Relaxed structures from a DFT study of the reaction O-SnCl3* + H2O → O-SnCl2(OH)* + HCl (co-reactant's ligand exchange; following O-H* + SnCl4 → O-SnCl3* + HCl; the grafted Sn is bonded to one O of the surface) on α-cristobalite SiO2(101) with 4.9 single silanols per nm²

They can include metastable forms, forms that only their symmetry keeps from distorting, and reference structures, such as a clean host or a free molecule. Many lattices were held, and may come from another functional. Learned potentials proposed many of the starting structures, and made any amorphous part.

A slab (3 Cl, 15 H, 64 O, 32 Si and 1 Sn atoms), relaxed in r2SCAN+rVV10 with the first 40 atoms held:
115
Lattice="12.8567 0 0 -2.0524 12.6918 0 0 0 22.5" pbc="T T F"
H 7.08 2.814 6
H 3.353 5.987 6
H -0.375 9.16 6
H 8.755 12.333 6
H 1.73 0.184 6.474
H 10.859 3.357 6.474
H 7.132 6.53 6.474
H 3.405 9.703 6.474
O 5.86 1.102 7.332
O 2.133 4.275 7.332
O 11.262 7.448 7.332
O 7.535 10.621 7.332
Si 6.589 2.542 7.355
Si 2.862 5.715 7.355
Si -0.866 8.888 7.355
Si 8.264 12.061 7.355
Si 2.254 0.295 7.843
O 9.267 0.518 7.774
Si 11.383 3.467 7.843
O 5.539 3.691 7.774
Si 7.656 6.64 7.843
O 1.812 6.864 7.774
Si 3.929 9.813 7.843
O 10.941 10.037 7.774
O 0 2.816 7.898
O 9.129 5.989 7.898
O 5.402 9.162 7.898
O 1.675 12.335 7.898
Si 5.232 0.017 8.345
O 2.383 1.84 8.29
Si 1.505 3.19 8.345
O 11.512 5.013 8.29
Si 10.634 6.363 8.345
O 7.785 8.186 8.29
Si 6.907 9.536 8.345
O 4.058 11.358 8.29
O 7.806 2.577 8.414
O 4.078 5.75 8.414
O 0.351 8.923 8.414
O 9.481 12.096 8.414
Si 9.104 1.717 8.858
O 10.408 2.673 8.867
Si 5.38 4.894 8.853
O 6.682 5.849 8.865
Si 1.651 8.066 8.852
O 2.954 9.021 8.865
Si 10.781 11.237 8.855
O -0.775 12.195 8.865
O 5.219 0.669 9.825
O 1.515 3.824 9.825
O 10.652 7 9.826
O 6.954 10.193 9.813
O 1.457 7.491 10.35
O 8.903 1.143 10.359
O 5.196 4.336 10.358
O 10.595 10.655 10.351
O 5.476 8.506 11.172
Si 6.264 9.92 11.236
O 1.711 11.71 11.247
Si 4.548 0.436 11.274
O 0.046 2.167 11.252
Si 0.834 3.583 11.264
O 9.228 5.315 11.252
Si 9.987 6.748 11.27
O -0.179 4.8 11.586
O 8.953 7.944 11.601
O 5.223 11.116 11.552
O 3.562 1.653 11.655
Si 9.375 1.327 11.901
Si 5.671 4.56 11.892
Si 1.933 7.706 11.884
Si 11.067 10.858 11.891
O 10.85 0.725 12.139
O 3.413 7.103 12.119
O -0.319 10.247 12.143
O 7.135 3.94 12.152
O 9.476 2.886 12.304
O 5.797 6.126 12.273
Si 4.956 7.5 12.341
O 2.056 9.272 12.26
O -1.68 12.426 12.264
O 5.742 0.432 12.374
Si 12.398 1.111 12.386
O 1.992 3.618 12.389
Si 8.687 4.291 12.398
O 11.149 6.793 12.395
O 7.407 9.943 12.379
Si 1.227 10.654 12.389
Si -0.389 5.919 12.743
Si 8.729 9.078 12.742
Si 4.988 12.232 12.693
O 8.327 0.504 12.839
Si 3.332 2.805 12.782
O 4.608 3.797 12.84
O 0.89 6.908 12.83
O 10.003 10.07 12.825
O -0.239 1.789 13.85
O 5.183 8.264 13.769
O 1.496 11.343 13.814
O 8.921 4.985 13.854
H 6.072 8.19 14.148
H 4.866 10.468 14.117
O 4.59 11.402 14.077
O 2.994 2.182 14.238
H 9.826 4.94 14.195
O -0.742 5.196 14.158
O 8.361 8.368 14.16
H 0.624 1.652 14.264
H -0.322 4.349 14.348
H 8.747 7.504 14.343
H 3.723 1.961 14.835
Sn 2.509 11.608 15.448
Cl 5.582 0.999 15.732
Cl 3.457 9.709 16.344
Cl 0.682 11.966 16.844

A slab (3 Cl, 15 H, 64 O, 32 Si and 1 Sn atoms), relaxed in r2SCAN+rVV10 with the first 40 atoms held:
115
Lattice="12.8567 0 0 -2.0524 12.6918 0 0 0 22.5" pbc="T T F"
H 7.08 2.814 6
H 3.353 5.987 6
H -0.375 9.16 6
H 8.755 12.333 6
H 1.73 0.184 6.474
H 10.859 3.357 6.474
H 7.132 6.53 6.474
H 3.405 9.703 6.474
O 5.86 1.102 7.332
O 2.133 4.275 7.332
O 11.262 7.448 7.332
O 7.535 10.621 7.332
Si 6.589 2.542 7.355
Si 2.862 5.715 7.355
Si -0.866 8.888 7.355
Si 8.264 12.061 7.355
Si 2.254 0.295 7.843
O 9.267 0.518 7.774
Si 11.383 3.467 7.843
O 5.539 3.691 7.774
Si 7.656 6.64 7.843
O 1.812 6.864 7.774
Si 3.929 9.813 7.843
O 10.941 10.037 7.774
O 0 2.816 7.898
O 9.129 5.989 7.898
O 5.402 9.162 7.898
O 1.675 12.335 7.898
Si 5.232 0.017 8.345
O 2.383 1.84 8.29
Si 1.505 3.19 8.345
O 11.512 5.013 8.29
Si 10.634 6.363 8.345
O 7.785 8.186 8.29
Si 6.907 9.536 8.345
O 4.058 11.358 8.29
O 7.806 2.577 8.414
O 4.078 5.75 8.414
O 0.351 8.923 8.414
O 9.481 12.096 8.414
Si 1.645 8.065 8.847
Si 9.105 1.718 8.859
O 10.408 2.672 8.867
Si 5.379 4.896 8.855
O 6.683 5.848 8.866
O 2.955 9.014 8.869
Si 10.784 11.238 8.854
O -0.774 12.198 8.864
O 5.227 0.661 9.828
O 1.532 3.83 9.822
O 10.651 7 9.826
O 6.974 10.162 9.827
O 1.395 7.479 10.33
O 8.904 1.149 10.364
O 5.186 4.359 10.369
O 10.62 10.658 10.351
O 0.07 2.145 11.218
O 5.511 8.474 11.207
Si 4.576 0.397 11.281
Si 0.853 3.563 11.255
O 9.249 5.298 11.251
Si 10.003 6.737 11.276
Si 6.318 9.88 11.266
O 1.769 11.657 11.25
O -0.172 4.764 11.589
O 8.968 7.924 11.629
O 5.274 11.08 11.57
O 3.573 1.594 11.68
Si 1.914 7.65 11.85
Si 9.391 1.326 11.903
Si 5.662 4.55 11.907
Si -1.757 10.863 11.889
O 3.39 7.006 11.982
O 10.87 0.728 12.12
O 7.136 3.943 12.13
O -0.286 10.247 12.143
O 9.475 2.881 12.325
Si 4.898 7.47 12.317
O 2.073 9.206 12.256
O -1.647 12.431 12.264
O 5.778 0.396 12.373
Si 12.419 1.109 12.366
O 2.009 3.581 12.381
Si 8.686 4.289 12.396
O 5.757 6.104 12.359
O 11.175 6.769 12.389
O 7.445 9.888 12.418
Si 1.27 10.605 12.39
Si -0.384 5.878 12.749
Si 5.03 12.208 12.693
O 8.359 0.487 12.846
Si 3.339 2.76 12.79
O 4.621 3.746 12.845
O 0.906 6.857 12.835
Si 8.795 9.054 12.789
O 10.033 10.092 12.819
O 5.004 8.336 13.7
O -0.227 1.817 13.82
O 1.572 11.269 13.822
O 8.876 4.998 13.85
H 4.933 10.427 14.08
O 4.639 11.36 14.079
H 0.634 1.685 14.239
H 9.778 5.012 14.203
O -0.733 5.147 14.159
O 8.657 8.371 14.244
O 2.986 2.155 14.251
H -0.395 4.253 14.293
H 8.511 7.42 14.282
H 4.645 7.99 14.524
H 3.71 1.889 14.836
Sn 2.646 11.529 15.418
Cl 5.632 0.965 15.688
Cl 3.617 9.636 16.359
Cl 0.864 11.808 16.892

A slab (3 Cl, 15 H, 64 O, 32 Si and 1 Sn atoms), relaxed in r2SCAN+rVV10 with the first 40 atoms held:
115
Lattice="12.8567 0 0 -2.0524 12.6918 0 0 0 22.5" pbc="T T F"
H 7.08 2.814 6
H 3.353 5.987 6
H -0.375 9.16 6
H 8.755 12.333 6
H 1.73 0.184 6.474
H 10.859 3.357 6.474
H 7.132 6.53 6.474
H 3.405 9.703 6.474
O 5.86 1.102 7.332
O 2.133 4.275 7.332
O 11.262 7.448 7.332
O 7.535 10.621 7.332
Si 6.589 2.542 7.355
Si 2.862 5.715 7.355
Si -0.866 8.888 7.355
Si 8.264 12.061 7.355
Si 2.254 0.295 7.843
O 9.267 0.518 7.774
Si 11.383 3.467 7.843
O 5.539 3.691 7.774
Si 7.656 6.64 7.843
O 1.812 6.864 7.774
Si 3.929 9.813 7.843
O 10.941 10.037 7.774
O 0 2.816 7.898
O 9.129 5.989 7.898
O 5.402 9.162 7.898
O 1.675 12.335 7.898
Si 5.232 0.017 8.345
O 2.383 1.84 8.29
Si 1.505 3.19 8.345
O 11.512 5.013 8.29
Si 10.634 6.363 8.345
O 7.785 8.186 8.29
Si 6.907 9.536 8.345
O 4.058 11.358 8.29
O 7.806 2.577 8.414
O 4.078 5.75 8.414
O 0.351 8.923 8.414
O 9.481 12.096 8.414
Si 9.1 1.718 8.85
O 10.408 2.669 8.867
Si 5.38 4.893 8.854
O 6.682 5.85 8.864
Si 1.652 8.067 8.854
O 2.955 9.021 8.865
Si 10.781 11.237 8.854
O -0.775 12.196 8.865
O 5.262 0.658 9.819
O 1.524 3.805 9.841
O 10.653 6.999 9.828
O 6.935 10.186 9.819
O 8.854 1.142 10.338
O 5.199 4.328 10.355
O 1.462 7.514 10.362
O 10.604 10.653 10.352
O 5.459 8.526 11.216
Si 6.244 9.944 11.25
O 1.691 11.74 11.24
Si 4.561 0.449 11.25
O -0.016 2.233 11.283
Si 0.852 3.603 11.292
O 9.204 5.338 11.257
Si 9.981 6.76 11.271
O 3.566 1.687 11.524
O -0.111 4.86 11.605
O 8.964 7.974 11.597
O 5.219 11.15 11.567
Si 9.334 1.334 11.87
Si 5.655 4.551 11.896
Si 1.929 7.753 11.897
Si 11.042 10.897 11.894
O 10.797 0.68 12.057
O 7.126 3.945 12.165
O 3.395 7.14 12.158
O -0.343 10.313 12.201
O -1.72 12.476 12.226
Si 12.317 1.136 12.347
O 9.484 2.895 12.258
O 5.769 6.12 12.266
O 2.043 9.325 12.256
O 5.715 0.444 12.382
O 1.989 3.558 12.443
Si 8.681 4.292 12.392
O 11.136 6.794 12.405
Si 4.948 7.504 12.375
O 7.396 9.96 12.386
Si 1.208 10.699 12.389
Si 3.354 2.734 12.747
Si 8.72 9.101 12.739
Si 4.97 12.254 12.731
O 8.296 0.557 12.84
O 4.585 3.782 12.829
Si -0.376 5.965 12.761
O 9.981 10.113 12.833
O 0.872 6.99 12.854
O 12.507 1.842 13.807
O 5.191 8.217 13.823
O 8.937 4.959 13.857
O 1.48 11.391 13.852
O 3.258 1.913 14.12
H 2.41 11.398 14.141
O 4.604 11.496 14.126
H 9.849 4.92 14.181
O -0.719 5.246 14.18
H 6.096 8.166 14.165
O 8.367 8.383 14.159
H 4.936 10.597 14.249
H 8.771 7.527 14.343
H -0.188 4.487 14.447
H 12.28 1.312 14.579
Cl -1.206 11.983 15.425
Sn 2.542 0.859 15.56
Cl 4.347 0.02 16.699
Cl 1.536 2.51 16.842

A slab (3 Cl, 15 H, 64 O, 32 Si and 1 Sn atoms), relaxed in r2SCAN+rVV10 with the first 40 atoms held:
115
Lattice="12.8567 0 0 -2.0524 12.6918 0 0 0 22.5" pbc="T T F"
H 7.08 2.814 6
H 3.353 5.987 6
H -0.375 9.16 6
H 8.755 12.333 6
H 1.73 0.184 6.474
H 10.859 3.357 6.474
H 7.132 6.53 6.474
H 3.405 9.703 6.474
O 5.86 1.102 7.332
O 2.133 4.275 7.332
O 11.262 7.448 7.332
O 7.535 10.621 7.332
Si 6.589 2.542 7.355
Si 2.862 5.715 7.355
Si -0.866 8.888 7.355
Si 8.264 12.061 7.355
Si 2.254 0.294 7.843
O 9.266 0.518 7.774
Si 11.383 3.467 7.843
O 5.539 3.691 7.774
Si 7.656 6.64 7.843
O 1.812 6.864 7.774
Si 3.929 9.813 7.843
O 10.942 10.037 7.774
O 0 2.816 7.898
O 9.129 5.989 7.898
O 5.402 9.162 7.898
O 1.675 12.335 7.898
Si 5.232 0.017 8.345
O 2.383 1.84 8.29
Si 1.505 3.19 8.345
O 11.512 5.013 8.29
Si 10.634 6.363 8.345
O 7.785 8.186 8.29
Si 6.907 9.536 8.345
O 4.058 11.358 8.29
O 7.806 2.577 8.414
O 4.078 5.75 8.414
O 0.351 8.923 8.414
O 9.48 12.096 8.414
Si 9.105 1.717 8.858
O 10.408 2.673 8.868
Si 5.38 4.895 8.853
O 6.682 5.849 8.865
Si 1.65 8.066 8.852
O 2.954 9.021 8.865
Si 10.781 11.237 8.855
O -0.775 12.196 8.865
O 5.221 0.671 9.824
O 1.515 3.825 9.825
O 10.651 7 9.827
O 6.958 10.195 9.812
O 1.458 7.489 10.349
O 8.904 1.141 10.36
O 5.198 4.34 10.361
O 10.599 10.654 10.351
O 5.486 8.506 11.171
Si 6.27 9.922 11.235
O 1.712 11.715 11.246
Si 4.552 0.439 11.273
O 0.045 2.173 11.26
Si 0.837 3.588 11.266
O 9.234 5.316 11.26
Si 9.991 6.75 11.273
O -0.171 4.808 11.59
O 8.956 7.946 11.607
O 5.226 11.115 11.55
O 3.567 1.657 11.657
Si 9.378 1.324 11.902
Si 5.676 4.562 11.894
Si 1.94 7.708 11.88
Si 11.074 10.859 11.89
O 10.853 0.722 12.138
O 3.419 7.104 12.114
O -0.312 10.248 12.145
O 7.139 3.941 12.151
O 2.066 9.275 12.249
O 9.48 2.883 12.304
O 5.803 6.128 12.278
Si 4.961 7.502 12.34
O -1.674 12.428 12.26
O 5.746 0.431 12.372
Si 12.4 1.11 12.388
O 1.997 3.622 12.389
Si 8.692 4.289 12.402
O 11.156 6.799 12.397
O 7.412 9.949 12.377
Si 1.235 10.655 12.387
Si -0.382 5.928 12.746
Si 8.734 9.083 12.744
Si 4.991 12.231 12.692
O 8.331 0.5 12.84
Si 3.337 2.809 12.784
O 4.613 3.801 12.843
O 0.897 6.917 12.833
O 10.01 10.071 12.826
O 5.181 8.271 13.767
O 1.513 11.335 13.815
O -0.24 1.779 13.856
O 8.923 4.977 13.86
H 4.862 10.459 14.108
O 4.592 11.396 14.073
O 2.998 2.185 14.24
H 9.829 4.934 14.201
O -0.735 5.211 14.164
H 6.069 8.196 14.151
O 8.359 8.383 14.165
H 0.622 1.638 14.272
H -0.293 4.38 14.373
H 8.767 7.534 14.372
H 3.727 1.972 14.838
Sn 2.534 11.628 15.439
Cl 5.616 1.019 15.698
Cl 3.472 9.745 16.378
Cl 0.702 12.022 16.822

A slab (3 Cl, 17 H, 65 O, 32 Si and 1 Sn atoms), relaxed in r2SCAN+rVV10 with the first 40 atoms held:
118
Lattice="12.8567 0 0 -2.0524 12.6918 0 0 0 25" pbc="T T F"
H 7.08 2.814 6
H 3.353 5.987 6
H -0.375 9.16 6
H 8.755 12.333 6
H 1.73 0.184 6.474
H 10.859 3.357 6.474
H 7.132 6.53 6.474
H 3.405 9.703 6.474
O 5.86 1.102 7.332
O 2.133 4.275 7.332
O 11.262 7.448 7.332
O 7.535 10.621 7.332
Si 6.589 2.542 7.355
Si 2.862 5.715 7.355
Si -0.866 8.888 7.355
Si 8.264 12.061 7.355
Si 2.254 0.295 7.843
O 9.267 0.518 7.774
Si 11.383 3.467 7.843
O 5.539 3.691 7.774
Si 7.656 6.64 7.843
O 1.812 6.864 7.774
Si 3.929 9.813 7.843
O 10.941 10.037 7.774
O 0 2.816 7.898
O 9.129 5.989 7.898
O 5.402 9.162 7.898
O 1.675 12.335 7.898
Si 5.232 0.017 8.345
O 2.383 1.84 8.29
Si 1.505 3.19 8.345
O 11.512 5.013 8.29
Si 10.634 6.363 8.345
O 7.785 8.186 8.29
Si 6.907 9.536 8.345
O 4.058 11.358 8.29
O 7.806 2.577 8.414
O 4.078 5.75 8.414
O 0.351 8.923 8.414
O 9.481 12.096 8.414
Si 9.107 1.722 8.843
Si 1.647 8.065 8.849
O 10.409 2.676 8.866
Si 5.38 4.893 8.853
O 6.68 5.852 8.865
O 2.955 9.016 8.868
Si 10.776 11.236 8.851
O -0.773 12.188 8.868
O 5.265 0.655 9.832
O 1.541 3.807 9.835
O 10.682 7.016 9.817
O 6.906 10.157 9.839
O 8.918 1.137 10.336
O 1.427 7.482 10.34
O 10.536 10.648 10.334
O 5.214 4.317 10.354
O 9.261 5.309 11.195
O 1.837 11.611 11.194
Si 4.63 0.359 11.286
O 0.16 2.102 11.281
Si 0.925 3.528 11.299
Si 10.032 6.731 11.26
O 5.541 8.478 11.335
Si 6.316 9.899 11.316
O -0.115 4.716 11.65
O 8.996 7.911 11.623
O 3.602 1.533 11.691
O 5.291 11.088 11.711
Si 9.482 1.351 11.836
Si 11.105 10.791 11.843
Si 5.728 4.489 11.882
Si 1.947 7.641 11.861
O -0.276 10.14 11.921
O 10.931 0.679 12.02
O 3.423 7.004 12.011
O 7.213 3.888 12.09
O 9.622 2.911 12.22
Si 8.758 4.271 12.34
O 5.819 6.049 12.304
O 2.09 9.194 12.295
Si 1.237 10.575 12.292
O -1.606 12.343 12.265
O 5.809 0.373 12.403
Si 12.472 1.03 12.372
O 2.103 3.562 12.404
O 11.195 6.732 12.383
Si 4.938 7.397 12.383
O 7.514 9.942 12.397
O 8.428 0.615 12.821
Si 3.414 2.702 12.808
O 4.713 3.67 12.829
Si -0.351 5.864 12.767
O 0.931 6.849 12.838
Si 8.805 9.04 12.771
O 10.109 9.995 12.838
Si 5.124 12.295 12.765
O 1.373 11.322 13.703
O 8.975 4.951 13.805
O -0.232 1.678 13.853
O 4.944 8.026 13.893
H 9.878 4.909 14.154
O -0.724 5.186 14.2
O 8.442 8.343 14.193
O 3.104 2.111 14.28
H 5.809 8.152 14.304
O 5.002 11.663 14.279
H -0.263 4.375 14.443
H 8.81 7.47 14.37
H 0.386 1.24 14.454
H 3.745 1.555 14.735
H 3.414 9.117 14.895
H 3.918 10.601 14.933
H 5.484 12.13 14.969
O 3.277 9.967 15.35
Sn 1.234 10.854 15.592
Cl -0.911 11.811 15.903
Cl 0.682 8.686 16.195
Cl 2.431 12.494 16.744

A slab (3 Cl, 17 H, 65 O, 32 Si and 1 Sn atoms), relaxed in r2SCAN+rVV10 with the first 40 atoms held:
118
Lattice="12.8567 0 0 -2.0524 12.6918 0 0 0 25" pbc="T T F"
H 7.08 2.814 6
H 3.353 5.987 6
H -0.375 9.16 6
H 8.755 12.333 6
H 1.73 0.184 6.474
H 10.859 3.357 6.474
H 7.132 6.53 6.474
H 3.405 9.703 6.474
O 5.86 1.102 7.332
O 2.133 4.275 7.332
O 11.262 7.448 7.332
O 7.535 10.621 7.332
Si 6.589 2.542 7.355
Si 2.862 5.715 7.355
Si -0.866 8.888 7.355
Si 8.264 12.061 7.355
Si 2.254 0.295 7.843
O 9.267 0.518 7.774
Si 11.383 3.467 7.843
O 5.539 3.691 7.774
Si 7.656 6.64 7.843
O 1.812 6.864 7.774
Si 3.929 9.813 7.843
O 10.941 10.037 7.774
O 0 2.816 7.898
O 9.129 5.989 7.898
O 5.402 9.162 7.898
O 1.675 12.335 7.898
Si 5.232 0.017 8.345
O 2.383 1.84 8.29
Si 1.505 3.19 8.345
O 11.512 5.013 8.29
Si 10.634 6.363 8.345
O 7.785 8.186 8.29
Si 6.907 9.536 8.345
O 4.058 11.358 8.29
O 7.806 2.577 8.414
O 4.078 5.75 8.414
O 0.351 8.923 8.414
O 9.481 12.096 8.414
Si 9.111 1.722 8.847
Si 1.65 8.067 8.848
O 10.409 2.681 8.864
Si 5.38 4.891 8.851
O 6.679 5.852 8.865
O 2.954 9.021 8.869
Si 10.775 11.237 8.851
O -0.771 12.184 8.869
O 5.234 0.616 9.846
O 1.546 3.833 9.822
O 10.689 7.014 9.816
O 6.887 10.172 9.836
O 8.956 1.145 10.345
O 5.204 4.298 10.343
O 1.453 7.487 10.344
O 10.518 10.657 10.336
O 0.21 2.056 11.211
O 9.232 5.319 11.179
Si 4.635 0.378 11.327
Si 0.912 3.515 11.266
Si 10.026 6.727 11.252
O 5.515 8.507 11.32
Si 6.301 9.926 11.319
O 1.821 11.636 11.362
O -0.175 4.658 11.622
O 9.002 7.919 11.606
O 3.61 1.574 11.686
Si 11.083 10.79 11.847
O 5.291 11.106 11.763
Si 9.491 1.375 11.858
Si 5.723 4.488 11.867
Si 1.947 7.614 11.876
O -0.302 10.13 11.91
O 10.953 0.734 12.086
O 7.199 3.874 12.079
O 3.435 7.017 12.065
O 9.624 2.941 12.226
O 5.847 6.059 12.238
Si 8.737 4.284 12.331
O -1.61 12.336 12.286
O 5.835 0.429 12.405
Si 12.508 1.05 12.362
O 2.074 3.577 12.386
O 11.189 6.709 12.377
Si 4.968 7.4 12.368
O 2.046 9.161 12.358
O 7.51 9.937 12.388
Si 1.188 10.543 12.372
Si -0.373 5.811 12.744
O 8.439 0.637 12.822
Si 3.399 2.741 12.798
O 4.684 3.724 12.834
O 0.931 6.767 12.799
Si 8.792 9.032 12.764
O 10.093 9.992 12.849
Si 5.129 12.325 12.823
O -0.126 1.753 13.815
O 8.937 4.997 13.786
O 5.077 7.988 13.895
O 1.219 11.136 13.88
H 0.763 1.676 14.193
H 9.825 4.919 14.164
O -0.728 5.13 14.179
H 5.973 8.1 14.245
O 8.418 8.302 14.168
O 3.054 2.13 14.258
H 8.735 7.399 14.294
H -0.355 4.258 14.356
O 5.012 11.852 14.369
H 4.515 11.046 14.673
H 3.788 1.775 14.787
H 3.945 9.033 14.849
H 6.411 0.428 15.249
O 3.657 9.832 15.34
Sn 1.732 10.148 15.482
Cl 0.534 8.207 15.713
Cl 5.825 1.461 15.848
Cl 1.388 11.547 17.25

A slab (3 Cl, 17 H, 65 O, 32 Si and 1 Sn atoms), relaxed in r2SCAN+rVV10 with the first 40 atoms held:
118
Lattice="12.8567 0 0 -2.0524 12.6918 0 0 0 25" pbc="T T F"
H 7.08 2.814 6
H 3.353 5.987 6
H -0.375 9.16 6
H 8.755 12.333 6
H 1.73 0.184 6.474
H 10.859 3.357 6.474
H 7.132 6.53 6.474
H 3.405 9.703 6.474
O 5.86 1.102 7.332
O 2.133 4.275 7.332
O 11.262 7.448 7.332
O 7.535 10.621 7.332
Si 6.589 2.542 7.355
Si 2.862 5.715 7.355
Si -0.866 8.888 7.355
Si 8.264 12.061 7.355
Si 2.254 0.295 7.843
O 9.267 0.518 7.774
Si 11.383 3.467 7.843
O 5.539 3.691 7.774
Si 7.656 6.64 7.843
O 1.812 6.864 7.774
Si 3.929 9.813 7.843
O 10.941 10.037 7.774
O 0 2.816 7.898
O 9.129 5.989 7.898
O 5.402 9.162 7.898
O 1.675 12.335 7.898
Si 5.232 0.017 8.345
O 2.383 1.84 8.29
Si 1.505 3.19 8.345
O 11.512 5.013 8.29
Si 10.634 6.363 8.345
O 7.785 8.186 8.29
Si 6.907 9.536 8.345
O 4.058 11.358 8.29
O 7.806 2.577 8.414
O 4.078 5.75 8.414
O 0.351 8.923 8.414
O 9.481 12.096 8.414
Si 9.105 1.719 8.85
Si 5.382 4.894 8.85
Si 10.774 11.237 8.848
O 10.41 2.673 8.866
O 6.682 5.851 8.865
Si 1.651 8.065 8.856
O 2.955 9.02 8.866
O -0.775 12.19 8.869
O 5.259 0.666 9.824
O 1.526 3.784 9.849
O 10.674 7.011 9.819
O 6.918 10.187 9.823
O 8.911 1.131 10.342
O 5.212 4.319 10.35
O 10.513 10.651 10.327
O 1.469 7.486 10.354
O 9.31 5.263 11.211
O 5.531 8.46 11.216
O 1.795 11.636 11.176
Si 4.609 0.371 11.271
O 0.121 2.119 11.341
Si 0.904 3.537 11.316
Si 10.031 6.713 11.262
Si 6.292 9.888 11.276
O 8.962 7.866 11.624
O 3.584 1.562 11.657
O -0.11 4.742 11.665
O 5.248 11.053 11.687
Si 11.072 10.775 11.839
Si 9.432 1.303 11.864
Si 5.737 4.511 11.871
Si 1.969 7.682 11.886
O -0.305 10.145 11.9
O 10.893 0.642 12.058
O 7.213 3.901 12.087
O 3.447 7.07 12.098
O 9.581 2.857 12.275
O 5.829 6.067 12.288
O 2.074 9.243 12.287
Si 1.198 10.603 12.285
O -1.651 12.325 12.292
O 5.787 0.395 12.384
Si 12.43 1.015 12.39
O 2.082 3.554 12.431
Si 8.763 4.248 12.358
O 11.199 6.761 12.379
Si 4.99 7.445 12.367
O 7.472 9.908 12.379
O 8.382 0.533 12.823
Si 3.43 2.726 12.774
O 4.712 3.697 12.818
Si -0.345 5.906 12.771
O 0.943 6.875 12.843
Si 8.765 9.013 12.754
O 10.065 9.971 12.815
Si 5.054 12.237 12.769
O 1.319 11.391 13.674
O 8.975 4.945 13.815
O 5.183 8.162 13.817
O -0.193 1.674 13.867
H 9.879 4.915 14.164
O -0.734 5.24 14.206
H 6.078 8.126 14.187
O 8.39 8.331 14.183
O 3.316 2.086 14.275
O 4.778 11.639 14.268
H 8.8 7.485 14.397
H 4.853 10.685 14.398
H -0.2 4.505 14.523
H 12.636 1.074 14.621
H 2.437 1.811 14.569
H 4.329 0.85 15.084
H 3.411 12.429 15.183
Cl -0.552 9.464 15.482
O 4.652 0.087 15.621
Sn 1.068 11.164 15.598
Cl 1.704 0.164 16.418
Cl 2.677 10.012 16.806

A slab (3 Cl, 17 H, 65 O, 32 Si and 1 Sn atoms), relaxed in r2SCAN+rVV10 with the first 40 atoms held:
118
Lattice="12.8567 0 0 -2.0524 12.6918 0 0 0 25" pbc="T T F"
H 7.08 2.814 6
H 3.353 5.987 6
H -0.375 9.16 6
H 8.755 12.333 6
H 1.73 0.184 6.474
H 10.859 3.357 6.474
H 7.132 6.53 6.474
H 3.405 9.703 6.474
O 5.86 1.102 7.332
O 2.133 4.275 7.332
O 11.262 7.448 7.332
O 7.535 10.621 7.332
Si 6.589 2.542 7.355
Si 2.862 5.715 7.355
Si -0.866 8.888 7.355
Si 8.264 12.061 7.355
Si 2.254 0.295 7.843
O 9.267 0.518 7.774
Si 11.383 3.467 7.843
O 5.539 3.691 7.774
Si 7.656 6.64 7.843
O 1.812 6.864 7.774
Si 3.929 9.813 7.843
O 10.941 10.037 7.774
O 0 2.816 7.898
O 9.129 5.989 7.898
O 5.402 9.162 7.898
O 1.675 12.335 7.898
Si 5.232 0.017 8.345
O 2.383 1.84 8.29
Si 1.505 3.19 8.345
O 11.512 5.013 8.29
Si 10.634 6.363 8.345
O 7.785 8.186 8.29
Si 6.907 9.536 8.345
O 4.058 11.358 8.29
O 7.806 2.577 8.414
O 4.078 5.75 8.414
O 0.351 8.923 8.414
O 9.481 12.096 8.414
Si 9.106 1.72 8.85
Si 10.776 11.237 8.845
O 10.411 2.672 8.866
Si 5.381 4.895 8.852
O 6.683 5.85 8.866
Si 1.646 8.065 8.85
O 2.956 9.014 8.868
O -0.774 12.191 8.868
O 5.27 0.666 9.824
O 1.544 3.789 9.846
O 10.676 7.013 9.818
O 6.929 10.148 9.843
O 8.916 1.139 10.346
O 1.413 7.478 10.337
O 10.523 10.652 10.323
O 5.202 4.338 10.36
O 9.332 5.251 11.205
O 1.864 11.584 11.16
Si 4.641 0.336 11.273
O 0.151 2.098 11.311
Si 0.928 3.517 11.31
Si 10.049 6.704 11.267
O 5.564 8.439 11.293
Si 6.348 9.857 11.319
O 3.59 1.499 11.675
O -0.096 4.707 11.672
O 8.981 7.848 11.65
O 5.308 11.031 11.719
Si 11.106 10.775 11.825
Si 9.451 1.307 11.864
Si 5.728 4.494 11.884
Si 1.953 7.637 11.854
O -0.269 10.143 11.862
O 10.914 0.646 12.04
O 3.426 6.982 11.967
O 7.217 3.904 12.061
O 9.588 2.859 12.288
O 2.091 9.188 12.284
Si 1.238 10.564 12.265
O -1.617 12.325 12.281
O 5.824 0.372 12.379
Si 12.454 1.007 12.368
O 2.106 3.516 12.426
Si 8.764 4.249 12.35
O 5.783 6.034 12.374
O 11.227 6.739 12.371
Si 4.932 7.409 12.365
O 7.529 9.869 12.418
O 8.415 0.531 12.831
Si 3.441 2.673 12.78
O 4.73 3.634 12.82
Si -0.334 5.87 12.778
O 0.962 6.832 12.846
Si 8.84 8.99 12.801
O 10.115 9.982 12.813
Si 5.094 12.227 12.779
O 1.355 11.358 13.652
O -0.174 1.683 13.842
O 8.932 4.962 13.806
O 5.013 8.191 13.794
H 9.831 4.991 14.165
O -0.719 5.197 14.21
O 3.319 2.045 14.286
H 8.537 7.372 14.302
O 8.687 8.323 14.262
O 4.807 11.646 14.282
H 4.98 10.71 14.445
H -0.268 4.381 14.452
H 12.592 1.098 14.603
H 2.441 1.753 14.566
H 4.679 7.757 14.584
H 4.351 0.791 15.101
H 3.452 12.384 15.18
Cl -0.452 9.354 15.46
O 4.687 0.025 15.625
Sn 1.13 11.082 15.572
Cl 1.76 0.046 16.448
Cl 2.809 9.903 16.679
